Relaxed structures from a DFT study of Si2H6 adsorbed on Si-terminated Mo3Si(110) precovered with 17.0 O per nm²

They can include metastable forms and reference structures, such as a clean host or a free molecule. Learned potentials proposed many of the starting structures, and made any amorphous part.

A slab (H6Mo48O23Si26), relaxed in rev-vdW-DF2 with the first 32 atoms held:
103
Lattice="11.9807 0 0 -3.9936 11.2955 0 0 0 25" pbc="T T F"
Si 5.99 0 6
Si 9.984 1.412 6
Si 1.997 2.824 6
Si 5.99 4.236 6
Si -1.997 5.648 6
Si 1.997 7.06 6
Si 5.99 8.472 6
Si -1.997 9.884 6
Mo 0.499 0.706 6.865
Mo 3.494 0.706 6.865
Mo -0.499 3.53 6.865
Mo 8.486 3.53 6.865
Mo 4.493 6.354 6.865
Mo 7.488 6.354 6.865
Mo 0.499 9.178 6.865
Mo 3.494 9.178 6.865
Mo 7.987 0.706 7.729
Mo 5.99 2.118 7.729
Mo 3.994 3.53 7.729
Mo 1.997 4.942 7.729
Mo 0 6.354 7.729
Mo -1.997 7.766 7.729
Mo 7.987 9.178 7.729
Mo 5.99 10.589 7.729
Mo 1.498 2.118 8.594
Mo 10.483 2.118 8.594
Mo 6.489 4.942 8.594
Mo 9.485 4.942 8.594
Mo 2.496 7.766 8.594
Mo 5.491 7.766 8.594
Mo -1.498 10.589 8.594
Mo 1.498 10.589 8.594
Si 7.975 2.771 9.408
Si 0.007 4.193 9.423
Si 0.017 8.423 9.367
Si 4.009 9.869 9.448
Si 0.02 0.002 9.47
Si 3.987 1.454 9.454
Si 3.998 5.695 9.478
Si 7.987 7.107 9.463
Mo 5.454 3.513 10.303
Mo 1.441 6.28 10.321
Mo 9.474 0.693 10.414
Mo 6.523 0.756 10.355
Mo 2.523 3.552 10.366
Mo -1.47 6.414 10.356
Mo -2.495 9.127 10.425
Mo 6.511 9.227 10.412
Mo 0.004 10.602 10.919
Mo 9.965 3.527 10.976
Mo 7.935 4.89 10.992
Mo 1.958 9.183 11.189
Mo 2.054 0.765 11.339
Mo 0.023 2.055 11.334
Mo 6.015 6.38 11.304
Mo 3.96 7.791 11.362
Mo 0.299 4.768 12.026
O -1.128 9.257 12.045
Mo 4.708 1.971 12.081
Mo 7.393 2.347 12.059
Mo 3.569 5.031 12.125
Mo 8.54 7.453 12.111
Mo 4.269 10.596 12.11
Mo 7.585 10.695 12.143
Mo -0.923 7.213 12.635
O 0.908 8.163 12.762
O -1.411 4.002 12.875
Si 1.637 6.69 12.926
O 2.471 9.97 13.048
O 11.164 1.2 13.139
O 2.931 1.589 13.148
O 0.726 3.053 13.148
Si 2.34 3.1 13.098
O 5.267 5.54 13.096
O 4.628 8.793 13.114
Si 6.257 8.779 13.058
O -2.588 11.029 13.078
Si 9.537 1.351 13.163
O 3.22 6.848 13.184
O 6.836 7.274 13.242
Si 6.601 4.638 13.309
Si 1.034 10.786 13.277
O 6.006 3.123 13.371
Si 9.042 4.486 13.412
O 9.56 6.119 13.428
Si -1.64 9.826 13.64
O 5.507 0.961 13.685
O 8.812 2.705 13.808
O 0.415 5.951 13.804
O 8.735 0.11 13.857
O -2.33 8.389 13.92
O 7.074 9.886 13.914
O 3.093 4.232 13.96
O -0.17 10.197 14.273
O 7.734 4.828 14.467
H -2.302 10.453 15.416
H 7.264 7.521 15.851
H 7.681 11.12 16.546
H -2.445 7.099 16.677
Si -3.14 10.193 16.658
Si 8.301 7.918 16.838
H -2.241 10.638 17.765
H 7.766 7.719 18.219

A slab (H6Mo48O23Si26), relaxed in rev-vdW-DF2 with the first 32 atoms held:
103
Lattice="11.9807 0 0 -3.9936 11.2955 0 0 0 25" pbc="T T F"
Si 5.99 0 6
Si 9.984 1.412 6
Si 1.997 2.824 6
Si 5.99 4.236 6
Si -1.997 5.648 6
Si 1.997 7.06 6
Si 5.99 8.472 6
Si -1.997 9.884 6
Mo 0.499 0.706 6.865
Mo 3.494 0.706 6.865
Mo -0.499 3.53 6.865
Mo 8.486 3.53 6.865
Mo 4.493 6.354 6.865
Mo 7.488 6.354 6.865
Mo 0.499 9.178 6.865
Mo 3.494 9.178 6.865
Mo 7.987 0.706 7.729
Mo 5.99 2.118 7.729
Mo 3.994 3.53 7.729
Mo 1.997 4.942 7.729
Mo 0 6.354 7.729
Mo -1.997 7.766 7.729
Mo 7.987 9.178 7.729
Mo 5.99 10.589 7.729
Mo 1.498 2.118 8.594
Mo 10.483 2.118 8.594
Mo 6.489 4.942 8.594
Mo 9.485 4.942 8.594
Mo 2.496 7.766 8.594
Mo 5.491 7.766 8.594
Mo -1.498 10.589 8.594
Mo 1.498 10.589 8.594
Si 3.968 1.452 9.445
Si 7.981 2.765 9.431
Si 0.004 4.189 9.433
Si 3.959 5.687 9.437
Si 0.004 8.428 9.374
Si 8.006 7.123 9.462
Si 4.026 9.863 9.453
Si -3.968 11.292 9.496
Mo 6.53 0.743 10.335
Mo 5.463 3.494 10.276
Mo 1.434 6.286 10.315
Mo 9.482 0.685 10.437
Mo 2.525 3.571 10.374
Mo -1.475 6.41 10.367
Mo 6.523 9.227 10.447
Mo -2.519 9.107 10.497
Mo 0.012 10.612 10.922
Mo 9.956 3.529 10.996
Mo 7.952 4.902 10.978
Mo 5.967 6.339 11.043
Mo 1.98 9.176 11.18
Mo 3.999 7.792 11.322
Mo 2.065 0.783 11.388
Mo 0.035 2.066 11.361
Mo 4.688 2.015 12.022
Mo 0.292 4.783 12.031
Mo 7.289 2.271 12.114
Mo 3.61 5.095 12.108
O -1.131 9.293 12.087
Mo 4.334 10.555 12.131
Mo 8.376 7.338 12.195
Mo 7.607 10.7 12.184
Mo -0.969 7.262 12.669
O 0.886 8.188 12.739
O -1.413 4.01 12.891
Si 1.622 6.723 12.907
O 5.367 5.804 13.012
O 11.181 1.233 13.139
Si 2.372 3.156 13.108
O 4.788 8.722 13.088
O 2.554 9.912 13.053
O -2.539 11.031 13.146
Si 9.542 1.335 13.168
O 2.976 1.644 13.185
O 0.757 3.092 13.175
Si 6.59 4.747 13.241
O 3.202 6.889 13.171
Si 1.21 10.882 13.191
O 5.866 3.285 13.31
Si 6.411 8.692 13.261
Si 9.029 4.479 13.421
O 5.854 1.044 13.49
O 9.554 6.13 13.475
Si -1.486 9.912 13.729
O 8.8 2.681 13.801
O 0.388 5.999 13.785
O 7.223 7.412 13.818
O 8.794 0.066 13.876
O 3.149 4.295 13.943
O 7.073 10.014 13.942
O -1.94 8.429 14.169
O 0.001 10.431 14.225
O 7.706 4.788 14.44
H -2.095 10.535 15.501
H 0.195 8.086 16.286
H -1.766 6.632 16.488
H 8.054 9.385 16.532
Si -2.494 9.723 16.738
Si -1.093 7.856 17.003
H -2.356 10.74 17.825
H -0.8 7.684 18.458

A slab (H6Mo48O23Si26), relaxed in rev-vdW-DF2 with the first 32 atoms held:
103
Lattice="11.9807 0 0 -3.9936 11.2955 0 0 0 25" pbc="T T F"
Si 5.99 0 6
Si 9.984 1.412 6
Si 1.997 2.824 6
Si 5.99 4.236 6
Si -1.997 5.648 6
Si 1.997 7.06 6
Si 5.99 8.472 6
Si -1.997 9.884 6
Mo 0.499 0.706 6.865
Mo 3.494 0.706 6.865
Mo -0.499 3.53 6.865
Mo 8.486 3.53 6.865
Mo 4.493 6.354 6.865
Mo 7.488 6.354 6.865
Mo 0.499 9.178 6.865
Mo 3.494 9.178 6.865
Mo 7.987 0.706 7.729
Mo 5.99 2.118 7.729
Mo 3.994 3.53 7.729
Mo 1.997 4.942 7.729
Mo 0 6.354 7.729
Mo -1.997 7.766 7.729
Mo 7.987 9.178 7.729
Mo 5.99 10.589 7.729
Mo 1.498 2.118 8.594
Mo 10.483 2.118 8.594
Mo 6.489 4.942 8.594
Mo 9.485 4.942 8.594
Mo 2.496 7.766 8.594
Mo 5.491 7.766 8.594
Mo -1.498 10.589 8.594
Mo 1.498 10.589 8.594
Si 3.969 1.451 9.445
Si 7.981 2.765 9.431
Si 0.003 4.189 9.432
Si 3.959 5.686 9.436
Si 0.003 8.427 9.375
Si 8.006 7.122 9.46
Si 4.027 9.864 9.453
Si -3.968 11.292 9.495
Mo 6.53 0.743 10.335
Mo 5.462 3.493 10.275
Mo 1.434 6.286 10.313
Mo 9.482 0.685 10.437
Mo 2.524 3.572 10.374
Mo -1.474 6.412 10.37
Mo 6.523 9.227 10.447
Mo -2.518 9.105 10.497
Mo 0.01 10.611 10.923
Mo 9.957 3.529 10.997
Mo 7.951 4.901 10.978
Mo 5.966 6.338 11.042
Mo 1.98 9.177 11.18
Mo 3.998 7.793 11.322
Mo 2.066 0.783 11.383
Mo 0.033 2.068 11.361
Mo 4.687 2.014 12.022
Mo 0.29 4.785 12.031
Mo 7.289 2.27 12.114
Mo 3.608 5.095 12.107
O -1.132 9.293 12.09
Mo 4.336 10.556 12.132
Mo 8.375 7.333 12.19
Mo 7.608 10.701 12.183
Mo -0.974 7.268 12.68
O 0.885 8.188 12.737
O -1.415 4.014 12.893
Si 1.621 6.724 12.905
O 5.365 5.802 13.011
O 11.182 1.232 13.139
Si 2.371 3.155 13.106
O 4.786 8.723 13.091
O 2.555 9.913 13.053
O -2.537 11.031 13.133
Si 9.543 1.336 13.168
O 2.975 1.644 13.184
O 0.755 3.092 13.174
Si 6.588 4.746 13.238
O 3.2 6.889 13.169
Si 1.211 10.883 13.192
O 5.864 3.284 13.309
Si 6.41 8.694 13.252
Si 9.027 4.482 13.421
O 5.857 1.044 13.489
O 9.551 6.134 13.483
Si -1.486 9.916 13.735
O 8.8 2.682 13.801
O 0.387 6.002 13.786
O 7.216 7.407 13.804
O 8.799 0.065 13.878
O 3.148 4.294 13.941
O 7.085 10.005 13.945
O -1.927 8.436 14.187
O 0.003 10.434 14.228
O 7.702 4.787 14.439
H -2.104 10.611 15.445
H 8.234 7.239 16.236
H 7.883 10.87 16.713
Si -2.751 10.237 16.776
H -1.377 7.38 16.898
Si -2.752 7.916 17.107
H -1.896 10.962 17.763
H 8.856 7.72 18.543

A slab (H6Mo48O23Si26), relaxed in rev-vdW-DF2 with the first 32 atoms held:
103
Lattice="11.9807 0 0 -3.9936 11.2955 0 0 0 25" pbc="T T F"
Si 5.99 0 6
Si 9.984 1.412 6
Si 1.997 2.824 6
Si 5.99 4.236 6
Si -1.997 5.648 6
Si 1.997 7.06 6
Si 5.99 8.472 6
Si -1.997 9.884 6
Mo 0.499 0.706 6.865
Mo 3.494 0.706 6.865
Mo -0.499 3.53 6.865
Mo 8.486 3.53 6.865
Mo 4.493 6.354 6.865
Mo 7.488 6.354 6.865
Mo 0.499 9.178 6.865
Mo 3.494 9.178 6.865
Mo 7.987 0.706 7.729
Mo 5.99 2.118 7.729
Mo 3.994 3.53 7.729
Mo 1.997 4.942 7.729
Mo 0 6.354 7.729
Mo -1.997 7.766 7.729
Mo 7.987 9.178 7.729
Mo 5.99 10.589 7.729
Mo 1.498 2.118 8.594
Mo 10.483 2.118 8.594
Mo 6.489 4.942 8.594
Mo 9.485 4.942 8.594
Mo 2.496 7.766 8.594
Mo 5.491 7.766 8.594
Mo -1.498 10.589 8.594
Mo 1.498 10.589 8.594
Si 0.01 8.445 9.337
Si 7.958 2.772 9.428
Si 0.014 4.217 9.423
Si 4.031 9.889 9.442
Si 0 0.007 9.457
Si 4.006 1.49 9.465
Si 3.986 5.705 9.474
Si 7.989 7.112 9.459
Mo 6.502 0.759 10.337
Mo 5.45 3.516 10.343
Mo -1.461 6.401 10.349
Mo 9.443 0.695 10.423
Mo 2.494 3.552 10.355
Mo 1.409 6.357 10.417
Mo -2.429 9.091 10.437
Mo 6.566 9.245 10.424
Mo 0.041 10.659 10.916
Mo 9.945 3.494 10.988
Mo 7.935 4.883 11.002
Mo 2.028 0.705 11.107
Mo 2.027 9.187 11.121
Mo 0.014 2.043 11.273
Mo 6.081 6.413 11.339
Mo 4.046 7.882 11.289
Mo 0.249 4.663 11.994
Mo 3.644 5.076 12.008
Mo 7.258 2.238 12.136
Mo 8.606 7.455 12.111
O -0.961 9.249 12.06
Mo 4.292 10.559 12.134
Mo 7.703 10.722 12.14
Mo 4.592 2.06 12.214
O 1.084 7.675 12.276
Mo -0.86 7.207 12.631
O 10.578 3.939 12.912
O 3.306 6.941 12.999
O -2.381 11.157 13.023
O 11.184 1.217 13.109
O 0.895 2.967 13.074
O 5.284 5.582 13.103
O 4.747 8.805 13.138
Si 6.368 8.823 13.094
O 2.478 9.79 13.072
Si 9.547 1.323 13.168
Si 1.817 6.281 13.192
O 6.906 7.294 13.243
Si 1.187 10.814 13.203
Si 2.474 3.233 13.308
Si 6.607 4.647 13.309
Si 9.051 4.484 13.397
O 9.599 6.124 13.433
O 5.86 0.953 13.509
O 5.941 3.176 13.461
Si -1.504 9.899 13.614
O 8.785 2.663 13.79
O 0.317 5.934 13.815
O 8.82 0.049 13.884
O 3.391 2.092 13.932
O 2.647 4.807 13.928
O -2.193 8.44 13.898
O 7.237 9.901 13.934
O -0.004 10.247 14.226
O 7.759 4.829 14.458
H -2.141 10.521 15.312
H 7.501 7.543 15.838
H 7.879 11.179 16.501
H -2.189 7.177 16.647
Si -2.937 10.257 16.588
Si 8.544 7.978 16.803
H -1.996 10.724 17.649
H 8.029 7.8 18.196

A slab (H6Mo48O23Si26), relaxed in rev-vdW-DF2 with the first 32 atoms held:
103
Lattice="11.9807 0 0 -3.9936 11.2955 0 0 0 25" pbc="T T F"
Si 5.99 0 6
Si 9.984 1.412 6
Si 1.997 2.824 6
Si 5.99 4.236 6
Si -1.997 5.648 6
Si 1.997 7.06 6
Si 5.99 8.472 6
Si -1.997 9.884 6
Mo 0.499 0.706 6.865
Mo 3.494 0.706 6.865
Mo -0.499 3.53 6.865
Mo 8.486 3.53 6.865
Mo 4.493 6.354 6.865
Mo 7.488 6.354 6.865
Mo 0.499 9.178 6.865
Mo 3.494 9.178 6.865
Mo 7.987 0.706 7.729
Mo 5.99 2.118 7.729
Mo 3.994 3.53 7.729
Mo 1.997 4.942 7.729
Mo 0 6.354 7.729
Mo -1.997 7.766 7.729
Mo 7.987 9.178 7.729
Mo 5.99 10.589 7.729
Mo 1.498 2.118 8.594
Mo 10.483 2.118 8.594
Mo 6.489 4.942 8.594
Mo 9.485 4.942 8.594
Mo 2.496 7.766 8.594
Mo 5.491 7.766 8.594
Mo -1.498 10.589 8.594
Mo 1.498 10.589 8.594
Si 3.986 1.473 9.443
Si 7.988 2.785 9.399
Si 0.026 4.223 9.442
Si 3.957 5.68 9.449
Si 0.025 8.439 9.39
Si 8.002 11.25 9.435
Si 8.012 7.121 9.479
Si 4.004 9.873 9.463
Mo 5.442 3.496 10.332
Mo 1.452 6.268 10.342
Mo 9.433 0.678 10.409
Mo 6.507 0.794 10.373
Mo 2.522 3.553 10.398
Mo -1.447 6.417 10.388
Mo 6.49 9.219 10.438
Mo -2.516 9.103 10.475
Mo 0.028 10.678 10.931
Mo 10.014 3.568 10.986
Mo 7.979 4.935 10.983
Mo 5.962 6.346 11.047
Mo -0.044 2.02 11.06
Mo 1.991 9.242 11.217
Mo 1.994 0.747 11.255
Mo 3.983 7.82 11.39
Mo 7.482 2.426 12.027
Mo 3.649 5.065 12.071
O -1.129 9.327 12.053
Mo 4.292 10.627 12.139
Mo 7.548 10.738 12.126
Mo 0.371 4.676 12.156
Mo 8.398 7.427 12.218
Mo 4.651 2.327 12.399
Mo -0.951 7.305 12.636
O 0.928 8.208 12.703
O -1.361 4.001 12.912
Si 1.639 6.727 12.915
O 11.268 1.359 13.044
O 2.78 1.63 12.966
O 5.387 5.736 13.005
O -2.624 11.059 13.046
Si 9.628 1.425 13.124
O 4.71 8.789 13.127
O 2.454 10.113 13.092
Si 2.226 3.171 13.181
Si 6.709 4.819 13.262
O 3.207 6.817 13.268
Si 6.346 8.752 13.254
Si 1.035 10.971 13.314
O 6.185 3.239 13.359
O 9.603 6.148 13.446
Si 9.108 4.513 13.457
O 3.684 3.773 13.719
Si -1.642 9.903 13.652
O 8.769 0.214 13.831
O 8.852 2.747 13.803
O 0.34 6.113 13.787
O 7.122 7.451 13.798
O 5.349 1.122 13.913
O 0.881 3.55 13.902
O -2.261 8.427 13.924
O 6.999 10.089 13.916
O -0.169 10.277 14.253
O 7.795 4.871 14.485
H -2.354 10.511 15.325
H 8.533 6.949 16.275
H -1.032 7.391 16.439
Si -2.756 10.037 16.721
H 7.802 10.462 16.837
Si -2.387 7.733 16.958
H -1.892 10.87 17.607
H -2.419 7.461 18.428

A slab (H6Mo48O23Si26), relaxed in rev-vdW-DF2 with the first 32 atoms held:
103
Lattice="11.9807 0 0 -3.9936 11.2955 0 0 0 25" pbc="T T F"
Si 5.99 0 6
Si 9.984 1.412 6
Si 1.997 2.824 6
Si 5.99 4.236 6
Si -1.997 5.648 6
Si 1.997 7.06 6
Si 5.99 8.472 6
Si -1.997 9.884 6
Mo 0.499 0.706 6.865
Mo 3.494 0.706 6.865
Mo -0.499 3.53 6.865
Mo 8.486 3.53 6.865
Mo 4.493 6.354 6.865
Mo 7.488 6.354 6.865
Mo 0.499 9.178 6.865
Mo 3.494 9.178 6.865
Mo 7.987 0.706 7.729
Mo 5.99 2.118 7.729
Mo 3.994 3.53 7.729
Mo 1.997 4.942 7.729
Mo 0 6.354 7.729
Mo -1.997 7.766 7.729
Mo 7.987 9.178 7.729
Mo 5.99 10.589 7.729
Mo 1.498 2.118 8.594
Mo 10.483 2.118 8.594
Mo 6.489 4.942 8.594
Mo 9.485 4.942 8.594
Mo 2.496 7.766 8.594
Mo 5.491 7.766 8.594
Mo -1.498 10.589 8.594
Mo 1.498 10.589 8.594
Si 4.018 1.393 9.448
Si -0.029 4.283 9.445
Si 3.99 5.59 9.431
Si 7.993 7.011 9.436
Si -0.035 8.513 9.444
Si 7.989 11.253 9.368
Si 8.012 2.825 9.501
Si 4.011 9.94 9.457
Mo 2.535 3.569 10.334
Mo 1.475 6.319 10.28
Mo -2.563 9.114 10.318
Mo 6.521 0.759 10.415
Mo 5.484 3.506 10.436
Mo -1.467 6.401 10.381
Mo 6.505 9.23 10.372
Mo 9.444 0.632 10.479
Mo 0.022 2.148 10.915
Mo 5.968 6.347 10.999
Mo 3.963 7.724 10.985
Mo 1.987 9.166 11.05
Mo 1.988 0.702 11.179
Mo 0.022 10.614 11.293
Mo 10.053 3.604 11.398
Mo 8.017 4.877 11.383
O 10.869 0.784 12.043
Mo 0.694 4.845 12.027
Mo 8.277 7.603 12.038
Mo 4.35 2.075 12.118
Mo 3.297 5.077 12.121
Mo -0.378 7.932 12.116
Mo 7.611 2.18 12.167
Mo 4.364 10.215 12.19
Mo 7.011 10.062 12.677
O -3.111 11.002 12.736
O 6.575 6.83 12.902
Si -2.364 9.544 12.904
O 4.896 0.246 13.036
O 1.387 8.629 13.025
O 2.567 1.425 13.065
O 7.195 4.03 13.139
Si -1.619 5.992 13.112
Si 1.223 2.408 13.178
O 9.46 2.532 13.159
Si 5.557 4.137 13.176
O -1.019 4.476 13.189
O 8.745 5.915 13.187
Si 2.603 7.555 13.221
O -0.787 9.741 13.185
O 1.867 6.101 13.318
Si 5.034 7.302 13.417
O 1.874 3.861 13.494
O 5.55 8.959 13.478
Si 10.545 1.405 13.627
Si 6.31 0.217 13.838
O 4.81 5.484 13.801
O 8.388 8.815 13.793
O 3.253 10.224 13.846
O 4.823 2.859 13.889
O 7.134 1.572 14.006
O -0.849 7.131 13.96
O 10.073 -0.001 14.217
O -0.001 1.967 14.216
O 3.707 7.597 14.438
H 5.659 0.188 15.403
H -2.325 10.928 15.533
H 0.808 9.213 15.554
H 2.853 1.753 15.969
Si 0.745 10.523 16.247
Si 2.665 0.336 16.383
H 1.555 10.524 17.497
H 2.25 0.26 17.814

A slab (H6Mo48O23Si26), relaxed in rev-vdW-DF2 with the first 32 atoms held:
103
Lattice="11.9807 0 0 -3.9936 11.2955 0 0 0 25" pbc="T T F"
Si 5.99 0 6
Si 9.984 1.412 6
Si 1.997 2.824 6
Si 5.99 4.236 6
Si -1.997 5.648 6
Si 1.997 7.06 6
Si 5.99 8.472 6
Si -1.997 9.884 6
Mo 0.499 0.706 6.865
Mo 3.494 0.706 6.865
Mo -0.499 3.53 6.865
Mo 8.486 3.53 6.865
Mo 4.493 6.354 6.865
Mo 7.488 6.354 6.865
Mo 0.499 9.178 6.865
Mo 3.494 9.178 6.865
Mo 7.987 0.706 7.729
Mo 5.99 2.118 7.729
Mo 3.994 3.53 7.729
Mo 1.997 4.942 7.729
Mo 0 6.354 7.729
Mo -1.997 7.766 7.729
Mo 7.987 9.178 7.729
Mo 5.99 10.59 7.729
Mo 1.498 2.118 8.594
Mo 10.483 2.118 8.594
Mo 6.49 4.942 8.594
Mo 9.485 4.942 8.594
Mo 2.496 7.766 8.594
Mo 5.491 7.766 8.594
Mo -1.498 10.59 8.594
Mo 1.498 10.59 8.594
Si 4.032 1.397 9.422
Si 8 2.857 9.446
Si 0.013 4.296 9.447
Si 3.999 5.595 9.438
Si -0.021 8.508 9.442
Si 4.024 9.934 9.435
Si 7.984 11.254 9.357
Si 7.943 7.062 9.484
Mo 2.499 3.552 10.298
Mo 1.466 6.299 10.334
Mo 9.524 0.653 10.39
Mo 6.62 0.766 10.37
Mo 5.452 3.478 10.396
Mo -1.497 6.375 10.362
Mo -2.585 9.175 10.459
Mo 6.485 9.273 10.452
Mo 0.05 2.166 10.927
Mo 4.013 7.689 10.975
Mo 2.05 0.684 11.115
Mo 10.044 3.553 11.072
Mo 2.118 9.183 11.203
Mo 0.102 10.676 11.216
Mo 8.014 4.896 11.334
Mo 5.878 6.198 11.344
Mo -0.277 7.847 11.978
O 10.954 0.736 12.141
Mo 4.321 1.987 12.122
Mo 7.819 2.245 12.088
Mo 3.22 4.949 12.085
Mo 8.226 7.527 12.058
Mo 0.602 4.897 12.21
O -2.767 10.486 12.361
Mo 4.913 10.976 12.648
Mo 7.292 10.025 12.688
Si 6.364 0.279 12.886
O -0.568 9.682 12.868
O 3.131 10.082 12.923
O 9.703 2.837 13.034
O 1.433 8.421 13.028
O 2.55 1.311 13.065
Si 1.296 2.386 13.128
Si 5.7 3.856 13.082
O 8.866 5.842 13.131
O 6.528 7.039 13.126
O 4.786 0.228 13.178
O 7.322 3.953 13.2
O 4.962 5.303 13.173
Si 2.732 7.418 13.211
Si -1.512 6.065 13.299
Si 5.142 7.981 13.279
Si -2.029 9.171 13.425
O 1.989 3.8 13.471
O 2.006 6.004 13.485
Si 10.657 1.649 13.619
O 7.43 1.123 13.806
O 8.404 8.7 13.821
O 5.776 9.377 13.843
O 4.897 2.736 13.925
O -1.255 7.637 13.938
O -0.571 4.959 13.952
O 9.878 0.438 14.317
O 0.145 1.95 14.258
O 3.903 7.664 14.358
H -1.891 10.068 14.866
H 2.081 10.179 15.517
H 3.014 0.818 15.666
H 0.829 8.096 15.962
Si -1.027 10.678 16.041
Si 1.008 9.53 16.313
H -2.009 10.426 17.135
H 1.297 9.672 17.771

A slab (Mo48O23Si24), relaxed in rev-vdW-DF2 with the first 32 atoms held:
95
Lattice="11.9807 0 0 -3.9936 11.2955 0 0 0 25" pbc="T T F"
Si 5.99 0 6
Si 9.984 1.412 6
Si 1.997 2.824 6
Si 5.99 4.236 6
Si -1.997 5.648 6
Si 1.997 7.06 6
Si 5.99 8.472 6
Si -1.997 9.884 6
Mo 0.499 0.706 6.865
Mo 3.494 0.706 6.865
Mo -0.499 3.53 6.865
Mo 8.486 3.53 6.865
Mo 4.493 6.354 6.865
Mo 7.488 6.354 6.865
Mo 0.499 9.178 6.865
Mo 3.494 9.178 6.865
Mo 7.987 0.706 7.729
Mo 5.99 2.118 7.729
Mo 3.994 3.53 7.729
Mo 1.997 4.942 7.729
Mo 0 6.354 7.729
Mo -1.997 7.766 7.729
Mo 7.987 9.178 7.729
Mo 5.99 10.589 7.729
Mo 1.498 2.118 8.594
Mo 10.483 2.118 8.594
Mo 6.489 4.942 8.594
Mo 9.485 4.942 8.594
Mo 2.496 7.766 8.594
Mo 5.491 7.766 8.594
Mo -1.498 10.589 8.594
Mo 1.498 10.589 8.594
Si -0.027 4.278 9.445
Si 3.988 5.588 9.431
Si 7.99 7.013 9.434
Si -0.036 8.511 9.437
Si 7.992 11.251 9.372
Si 4.026 1.391 9.455
Si 8.011 2.821 9.498
Si 4.012 9.945 9.458
Mo 2.538 3.566 10.336
Mo 1.47 6.318 10.275
Mo -2.563 9.113 10.319
Mo 5.489 3.508 10.439
Mo -1.471 6.395 10.373
Mo 6.514 9.233 10.367
Mo 9.453 0.634 10.481
Mo 6.526 0.757 10.451
Mo 0.021 2.145 10.915
Mo 5.963 6.351 10.998
Mo 3.959 7.725 10.978
Mo 1.975 9.162 11.04
Mo 1.98 0.702 11.188
Mo 0.005 10.616 11.325
Mo 10.051 3.604 11.396
Mo 8.025 4.885 11.366
Mo 0.693 4.84 12.02
Mo 8.276 7.608 12.035
O 10.864 0.791 12.05
Mo 4.335 2.083 12.133
Mo 3.295 5.095 12.115
Mo -0.385 7.919 12.106
Mo 7.615 2.226 12.194
Mo 4.382 10.156 12.191
Mo 7.019 10.065 12.689
O -3.107 11.006 12.755
O 6.57 6.836 12.893
Si -2.37 9.543 12.92
O 1.374 8.631 13.008
O 4.791 0.249 13.089
O 2.552 1.444 13.058
O 7.188 4.054 13.143
Si -1.624 5.982 13.112
Si 1.212 2.419 13.199
O 9.457 2.534 13.178
Si 5.55 4.159 13.174
O -1.022 4.469 13.179
O 8.741 5.916 13.175
Si 2.594 7.573 13.242
O -0.789 9.711 13.171
Si 6.413 0.22 13.268
O 1.867 6.113 13.304
Si 5.033 7.302 13.43
O 1.866 3.875 13.489
O 5.558 8.955 13.486
Si 10.541 1.404 13.643
O 4.805 5.505 13.803
O 8.383 8.807 13.796
O 3.235 10.231 13.809
O 7.076 1.541 13.946
O 4.801 2.888 13.877
O -0.841 7.12 13.942
O -0.011 1.98 14.224
O 6.098 11.283 14.22
O 3.706 7.609 14.441
